Calculated properties

MACE-MPA-0 (machine-learned potential) run on Co1 Cu3 Sb2 [P4mm, no. 99] finished: cell volume per atom = 15.6 A^3/atom
MACE-MPA-0 (machine-learned potential) run on BiAlO3 [R32] finished: cell volume per atom = 12.5 A^3/atom
DFT (PBEsol) run on Bi1 F6 K2 Na1 [P4/mmm, no. 123], at a pressure of 6 GPa finished: cell volume per atom = 16.5 A^3/atom
MACE-MPA-0 (machine-learned potential) run on Y2GeSiO7 [Cm], +0.75% biaxial strain in the (010) plane finished: cell volume per atom = 14.1 A^3/atom